Calculations on Cd1 Cs2 Ge1 O3 S1 in P1 with LDA (remark: doubtful: it includes the strain energy of another functional's geometry) yield an energy relative to the composition-weighted average of Cs2CdGeO4 and Cs2CdGeS4 in their I-4 forms of 10.37 meV atom⁻¹.